Computed values

Compound; Symmetry; System; Functional; ΔE_mix [meV per atom]; Mixing enthalpy interaction parameter [eV per shared site]; Crystallographic density D_x [g/cm^3]; (V − V_Vegard)/V_Vegard [%]
Mg0.75Zn0.25Se; P63mc; random alloy; r2SCAN+rVV10; 10.0; 0.107; 3.75; 0.0